Calculated properties

Calculations on Cl on O's site next to Mg on Zr's site in monoclinic ZrO2 [P21/c] (charge -2, spin 1/2, on the O site with 3 Zr at a mean 2.09 Å, about C1 symmetry, nucleus: Zr with 7 O at 2.07 to 2.27 Å, 3.18 Å from the atom with the most spin) with HSE06 (remark: hardly checked against measurements for such a metal; the orbital term is left out, and may be large; the isotropic part lacks core polarization) yield a ⁹¹Zr dipolar hyperfine term T (A∥ = a_iso + 2T) of -6.90 MHz. With PBEsol on HSE06 geometries, we obtain for Sc substituting for Hf complexed with the H interstitial in ordered Hf0.5Zr0.5O2 [Pc] (polar orthorhombic phase, Hf and Zr in alternate (001) planes, charge +1, spin 1/2, about C1 symmetry, nucleus: Zr with 7 O at 2.02 to 2.28 Å, 2.28 Å from the atom with the most spin) (remark: the isotropic part lacks core polarization) a ⁹¹Zr dipolar hyperfine term T (A∥ = a_iso + 2T) of 0.38 MHz.